TiV<sub>2</sub>O<sub>6</sub> (Pnnm); derived from displacements and Berry phases for the dielectric response (r2SCAN+U); mean infrared-active phonon frequency 27 cm^-1